DFT results

trigonal As2ScB3N6 (space group P3m1)
functional: LDA
electronic DOS in a window of about ±0.4 eV centered on the Fermi energy: 0.252 states/eV per atom